{"formula": "Re3S4Se2", "sg": "P3m1", "xc": "DFT (LDA)", "DOS within ~0.2 eV of EF [states/eV per atom]": 0.972}
{"formula": "Pb5MgSe6", "sg": "C2/m", "xc": "PET-OMat-S (machine-learned potential)", "volume [Å^3/atom]": 28.6}
{"formula": "SrCo2Ga5", "sg": "No. 71", "xc": "DFT-HSE06", "theoretical electronic band gap [eV]": 0.00}
{"formula": "Sc2AlN3", "sg": "No. 36", "xc": "DFT-PBEsol", "remark": "doubtful", "mean high-frequency relative permittivity": 6.852, "orientationally averaged refractive index in the long-wavelength limit": 2.618}
{"formula": "ordered Sc2Cd0.5Zn0.5Cu", "sg": "No. 166", "case": "(0001) biaxial strain, ε∥ = +1.5%, ε⊥ = 0", "xc": "PET-OMat-S (machine-learned potential)", "energy relative to the unstrained structure [meV atom⁻¹]": 4.634, "mean in-plane stress (negative in compression) [GPa]": 2.536}
{"formula": "Cs2AgCuTe2", "sg": "No. 187", "xc": "DFT-r2SCAN", "Debye temperature (elastic) [K]": 171.1}
{"formula": "Ac2SiI2", "sg": "No. 164", "case": "+2% equibiaxial strain in (0001)", "xc": "rMS-RPBEl", "electron effective mass [mₑ]": 0.38}
{"formula": "ordered In0.5Ga0.5Se", "sg": "No. 74", "xc": "r²SCAN-L", "DOS within ~0.4 eV of EF [states/eV per atom]": 0.347}
{"formula": "PtTaF6", "sg": "No. 12", "case": "-2.4% equibiaxial strain in (100)", "xc": "rev-vdW-DF2", "theoretical electronic band gap [eV]": 0.00}
{"formula": "ScRhSi", "sg": "No. 62", "xc": "r²SCAN+SOC", "formation energy [eV per atom]": -1.18}
{"formula": "ordered Cd0.25Zn0.75O", "sg": "No. 166", "case": "-2% equibiaxial strain in (0001)", "xc": "DFT-r2SCAN", "perpendicular strain ε⊥ along the (0001) normal [%]": 1.683}
{"formula": "MoZrCN", "sg": "No. 99", "xc": "PET-OMat-S (machine-learned potential)", "formation energy [eV per atom]": -0.68}